Calculated properties

[r²SCAN] TaIrCo2 (P4/mmm), neutral Ir vacancy, 32-atom cell, from the pure elements (remark: doubtful: it includes the strain energy of another functional's geometry): formation energy = 3.12 eV
[DFT-LDA] Fe2CoNi (P4/mmm, No. 123): net spin moment = 1.90 μB/atom
[DFT-LDA] Bi2Nb2TeSe7 (Pm, No. 6) (remark: doubtful: it includes the strain energy of another functional's geometry): E_form = -0.44 eV/atom
[r²SCAN] Y2ScGaN4 (Cm, No. 8): average high-frequency dielectric constant = 8.234, polarization-averaged long-wavelength refractive index = 2.869
[PBE+D3(BJ)] BiSbSe2Te (C2/m, No. 12): E_form = -0.25 eV/atom
[GGA-PBE] Ga2AsSb (P3m1, No. 156), (11-20) slab, 6.3 Å thick layer: ionization energy = 5.00 eV
[SevenNet-0 (machine-learned potential)] LaScSb2O6 (R3m): E_form = -2.39 eV/atom
[WC] InGaN2 (P3m1, No. 156), (11-20) slab, 6.7 Å thick layer: ionization energy = 5.47 eV
[PW91] Zr2SiGe3 (Cm, No. 8): atomic volume = 18.3 Å3/atom
[HSE06@PBE] wurtzite magnesium telluride, (10-10) slab, 7.9 Å thick layer: theoretical bandgap energy = 3.30 eV [lab value: bulk MgTe (β, wurtzite, P63mc): band gap 3.49 eV (direct)]
[rev-vdW-DF2] Fe2PCl (P4mm, No. 99), freestanding sheet, 1 ML: mean density of states in a window of roughly ±0.2 eV centred on EF = 0.743 states/eV per atom, spin polarisation in the vicinity of the Fermi level = -2.59 %, maximum local spin moment = 2.182 Bohr magnetons
[GGA-PBE] SnSiO4 (Cmmm, No. 65), V(O)^{0} center (3-fold site), 24-atom cell, chemical potentials of the pure elements: formation energy = 3.51 eV
[GGA-PBEsol] rock-salt titanium(III) nitride (Fm-3m, No. 225), (110) slab, 5.9 Å thick layer: work function Φ = 3.35 eV [lab value: TiN (Fm-3m): work function 4.6 eV]
[r²SCAN] double perovskite Cs2AgInBr6 (Fm-3m): atomic volume = 33.9 Å3/atom
[GGA-PBEsol] Mg3PdCu8 (P-4m2, No. 115), V(Cu)^{0} center (6-fold site), supercell of 24 atoms: largest displacement magnitude among host-lattice atoms = 0.136 Å
[GGA-PBEsol] MnVO4 (Cmmm, No. 65), (100) slab, 6.3 Å thick layer: work function Φ = 6.15 eV